surface-bound Ta(CH₃CH(CH₂)CH₃)Cl₄ on Al₃Ta(110) with aluminum termination
functional: rev-vdW-DF2
shortest tantalum-tantalum bond from adsorbate to surface: 3.02 Å
shortest adsorbate-to-substrate Ta–Al bond distance: 3.11 Å
shortest adsorbate-to-substrate Cl–Al bond distance: 2.32 Å
d(Ta–C) in the adsorbate: 2.31 Å
longest C-C bond length in the adsorbate: 1.54 Å
maximum Ta-Cl bond length within the adsorbate: 2.52 Å